Computed values

Calculations on the reaction O-H* + ZnEt2 → O-ZnEt* + C2H6 (ZnEt2 = diethylzinc) at a full inhibitor layer of (dimethylamino)trimethylsilane (bound by SiMe3(NMe2) + H* → SiC3H9* + C2H7N; 2.8 per nm²) on amorphous SiO2 with 4.1 OH per nm² (1.45 nm² cell, gas at 10 Pa) with transition-state theory on rev-vdW-DF2//r2SCAN+rVV10 (remark: not checked against measurements; one patch of a glass that a learned potential made; the slab has a lower form; with estimated vibrations) yield a log10 of the net rate per site in s⁻¹ at 150 °C, ignoring competing reactions of -10.1, a log10 of the net rate per site in s⁻¹ at 250 °C, ignoring competing reactions of -8.5 and a log10 of the net rate per site in s⁻¹ at 350 °C, ignoring competing reactions of -7.4. Calculations on the reaction O-H* + PCl3 → O-PCl2* + HCl on amorphous Al2O3 with 7.2 OH per nm² (1.11 nm² cell, gas at 10 Pa) with transition-state theory on ωB97M-V//r2SCAN+rVV10 (remark: r2SCAN+rVV10 missed its lab check on sticking probabilities; a lower path may exist; includes a surface proton's move; one patch of a glass that a learned potential made; other bonds change too; the slab has a lower form) yield a log10 of the net rate per site in s⁻¹ at 150 °C, ignoring competing reactions of -3.6, a log10 of the net rate per site in s⁻¹ at 250 °C, ignoring competing reactions of -3.1, a log10 of the net rate per site in s⁻¹ at 350 °C, ignoring competing reactions of -2.7 and a log10 of the net rate per site in s⁻¹ at 450 °C, ignoring competing reactions of -2.4. Calculations on the reaction [O]* + MoCl5 → Cl* + [O]MoCl4 at a full inhibitor layer of butanoic acid (bound by nPrCOOH → C4H7O* + O* + ½ H2; 4.0 per nm²) on clean W(110) surface (1.48 nm² cell, gas at 10 Pa) with transition-state theory on r2SCAN+rVV10 (remark: not checked against measurements; an unconfirmed saddle; with estimated vibrations) yield a log10 of the net rate per site in s⁻¹ at 250 °C, ignoring competing reactions of -6.8, a log10 of the net rate per site in s⁻¹ at 400 °C, ignoring competing reactions of -2.5 and a log10 of the net rate per site in s⁻¹ at 550 °C, ignoring competing reactions of -1.4. Calculations on the reaction N-H* + Ru(EtCp)(dmpd) → N-Ru(EtCp)* + Hdmpd (Ru(EtCp)(dmpd) = (2,4-dimethylpentadienyl)(ethylcyclopentadienyl)ruthenium) at a full inhibitor layer of acetic acid (bound by AcOH + NH2* → C2H3O2* + NH3; 4.3 per nm²), less one molecule per cell, on a-Si3N4 with 4.3 NH2/nm² and 4.3 NH/nm² (1.16 nm² cell, gas at 10 Pa) with transition-state theory on r2SCAN+rVV10 (remark: not checked against measurements; from a constrained structure, not a true saddle; its edge-sharing tetrahedra may be unusually reactive; one patch of a glass that a learned potential made; the slab has a lower form; with estimated vibrations) yield a log10 of the net rate per site in s⁻¹ at 150 °C, ignoring competing reactions of -27.2, a log10 of the net rate per site in s⁻¹ at 250 °C, ignoring competing reactions of -22.2 and a log10 of the net rate per site in s⁻¹ at 350 °C, ignoring competing reactions of -18.7. With transition-state theory on r2SCAN+rVV10, we obtain for the reaction O-H* + Ru(EtCp)2 → O-Ru(EtCp)* + EtCpH (Ru(EtCp)2 = bis(ethylcyclopentadienyl)ruthenium) on a-HfO2 slab with 6.7 surface OH per nm² (1.19 nm² cell, gas at 10 Pa) (remark: this method missed its lab check on sticking probabilities; crowded by its periodic images; one patch of a glass that a learned potential made) a log10 of the net rate per site in s⁻¹ at 150 °C, ignoring competing reactions of -13.1, a log10 of the net rate per site in s⁻¹ at 250 °C, ignoring competing reactions of -8.9, a log10 of the net rate per site in s⁻¹ at 350 °C, ignoring competing reactions of -7.6 and a log10 of the net rate per site in s⁻¹ at 450 °C, ignoring competing reactions of -6.8. With transition-state theory on optB88-vdW//r2SCAN+rVV10, we obtain for the reaction HfCp(NMe2)3 → C11H22HfN3* + H* (by C-H scission; HfCp(NMe2)3 = (cyclopentadienyl)tris(dimethylamido)hafnium) at a full inhibitor layer of butylphosphonic acid (bound by BuPO3H2 → PC4H10O3* + ½ H2; 5.4 per nm²), less one molecule per cell, on bare Cu(111) (1.48 nm² cell, gas at 10 Pa) (remark: not checked against measurements; a surface atom is drawn up, over an unknown barrier; from a constrained structure, not a true saddle; the final products' energy is unknown; the inhibitors move aside, over an unknown barrier; the reference layer relaxed to a lower form; with estimated vibrations) a log10 of the net rate per site in s⁻¹ at 150 °C, ignoring competing reactions of -24.5, a log10 of the net rate per site in s⁻¹ at 250 °C, ignoring competing reactions of -20.4 and a log10 of the net rate per site in s⁻¹ at 350 °C, ignoring competing reactions of -17.5. With transition-state theory on rev-vdW-DF2//r2SCAN+rVV10, we obtain for the reaction Hacac → acac* + H* (by O-H scission, with the H going to the surface's N; Hacac = acetylacetone (enol)) on clean TiN (100) facet (1.16 nm² cell, gas at 10 Pa) (remark: this method missed its lab check on sticking probabilities; a structure isn't fully relaxed; the product can fall back, so it assumes a further step that takes 1 s) a log10 of the net rate per site in s⁻¹ at 150 °C, ignoring competing reactions of -4.0, a log10 of the net rate per site in s⁻¹ at 250 °C, ignoring competing reactions of -3.2, a log10 of the net rate per site in s⁻¹ at 350 °C, ignoring competing reactions of -4.6 and a log10 of the net rate per site in s⁻¹ at 450 °C, ignoring competing reactions of -5.9. With transition-state theory on rev-vdW-DF2//r2SCAN+rVV10, we obtain for the reaction O-H* + MoO2Cl2 → O-MoO2Cl* + HCl at a full inhibitor layer of aniline (bound by aniline + OH* → C6H6N* + H2O; 2.3 per nm²), less one molecule per cell, on hydroxylated m-ZrO2(-111) with 4.5 bridging OH/nm² (1.33 nm² cell, gas at 10 Pa) (remark: not checked against measurements; no saddle was found; the products lie above the transition state; with estimated vibrations) a log10 of the net rate per site in s⁻¹ at 250 °C, ignoring competing reactions of 4.2, a log10 of the net rate per site in s⁻¹ at 400 °C, ignoring competing reactions of 4.2 and a log10 of the net rate per site in s⁻¹ at 550 °C, ignoring competing reactions of 4.1. Calculations on the reaction O-[C3H9Si]* + HfCl4 → O-HfCl3* + [C3H9Si]Cl at a full inhibitor layer of (dimethylamino)trimethylsilane (bound by SiMe3(NMe2) + H* → SiC3H9* + C2H7N; 3.4 per nm²), less one molecule per cell, on a-TiO2 slab with 4.1 surface OH per nm² (1.46 nm² cell, gas at 10 Pa) with transition-state theory on rev-vdW-DF2//r2SCAN+rVV10 (remark: not checked against measurements; one patch of a glass that a learned potential made; with estimated vibrations) yield a log10 of the net rate per site in s⁻¹ at 150 °C, ignoring competing reactions of -5.7, a log10 of the net rate per site in s⁻¹ at 250 °C, ignoring competing reactions of -3.6 and a log10 of the net rate per site in s⁻¹ at 350 °C, ignoring competing reactions of -3.3. Calculations on the reaction TiCl4 → TiCl3* + Cl* at a full inhibitor layer of butanethiol (bound by BuSH → C4H9S* + ½ H2; 5.7 per nm²), less one molecule per cell, on clean Ru(0001) surface (1.57 nm² cell, gas at 10 Pa) with transition-state theory on optB88-vdW//r2SCAN+rVV10 (remark: not checked against measurements; each molecule is taken to wait as the bound ion; from a constrained structure, not a true saddle; the adsorbed precursor is ionized, so this holds only at about one per cell; the inhibitors move aside, over an unknown barrier; the product can fall back, so it assumes a further step that takes 1 s; the top may be a constrained point on the way into the layer; with estimated vibrations) yield a log10 of the net rate per site in s⁻¹ at 150 °C, ignoring competing reactions of -4.5, a log10 of the net rate per site in s⁻¹ at 250 °C, ignoring competing reactions of -6.0 and a log10 of the net rate per site in s⁻¹ at 350 °C, ignoring competing reactions of -7.0. With transition-state theory on rev-vdW-DF2//r2SCAN+rVV10, we obtain for the reaction MoO2Br2 → MoOBr2* + O* on bare Mo(110) (1.12 nm² cell, gas at 10 Pa) (remark: this method missed its lab check on sticking probabilities; a higher saddle may lie on the way; a structure isn't fully relaxed; an unconfirmed saddle; other bonds change too; the adsorbed molecule has a nearly broken bond; the product can fall back, so it assumes a further step that takes 1 s; with estimated vibrations) a log10 of the net rate per site in s⁻¹ at 150 °C, ignoring competing reactions of 3.8, a log10 of the net rate per site in s⁻¹ at 250 °C, ignoring competing reactions of 3.2, a log10 of the net rate per site in s⁻¹ at 350 °C, ignoring competing reactions of 2.7 and a log10 of the net rate per site in s⁻¹ at 450 °C, ignoring competing reactions of 2.3. Calculations on the reaction N-H* + PH2(tBu) → N-PH(tBu)* + H2 (PH2(tBu) = (tert-butyl)phosphine) on amorphous Si2N2O with 1.7 NH2, 3.4 OH and 3.4 NH per nm² (1.18 nm² cell, gas at 10 Pa) with transition-state theory on HSE06-D3(BJ)//r2SCAN+rVV10 (remark: r2SCAN+rVV10 missed its lab check on sticking probabilities; its edge-sharing tetrahedra may be unusually reactive; one patch of a glass that a learned potential made; the slab has a lower form; with estimated vibrations) yield a log10 of the net rate per site in s⁻¹ at 150 °C, ignoring competing reactions of -21.8, a log10 of the net rate per site in s⁻¹ at 250 °C, ignoring competing reactions of -17.7, a log10 of the net rate per site in s⁻¹ at 350 °C, ignoring competing reactions of -15.0 and a log10 of the net rate per site in s⁻¹ at 450 °C, ignoring competing reactions of -12.9. With transition-state theory on HSE06-D3(BJ)//r2SCAN+rVV10, we obtain for the reaction MoCl5 → MoCl4* + Cl* at a full inhibitor layer of ethanol (bound by EtOH + OH* → C2H5O* + H2O; 4.7 per nm²), less one molecule per cell, on a-Ta2O5 slab with 4.7 surface OH per nm² (1.27 nm² cell, gas at 10 Pa) (remark: not checked against measurements; from a constrained structure, not a true saddle; one patch of a glass that a learned potential made; other bonds change too; the product can fall back, so it assumes a further step that takes 1 s; the slab has a lower form; with estimated vibrations) a log10 of the net rate per site in s⁻¹ at 250 °C, ignoring competing reactions of -10.8, a log10 of the net rate per site in s⁻¹ at 400 °C, ignoring competing reactions of -11.3 and a log10 of the net rate per site in s⁻¹ at 550 °C, ignoring competing reactions of -11.6. Calculations on the reaction N-H* + Ru(EtCp)(dmpd) → N-Ru(dmpd)* + EtCpH (Ru(EtCp)(dmpd) = (2,4-dimethylpentadienyl)(ethylcyclopentadienyl)ruthenium) on AlN(0001) with θ(NH2) = 0.75 and θ(NH3) = 0.25 per top-layer Al atom (1.00 nm² cell, gas at 10 Pa) with transition-state theory on optB88-vdW//r2SCAN+rVV10 (remark: r2SCAN+rVV10 missed its lab check on sticking probabilities; an upper limit; crowded by its periodic images; the polar slab has an unscreened field; with estimated vibrations) yield a log10 of the net rate per site in s⁻¹ at 150 °C, ignoring competing reactions of -27.7, a log10 of the net rate per site in s⁻¹ at 250 °C, ignoring competing reactions of -22.7, a log10 of the net rate per site in s⁻¹ at 350 °C, ignoring competing reactions of -19.2 and a log10 of the net rate per site in s⁻¹ at 450 °C, ignoring competing reactions of -16.7.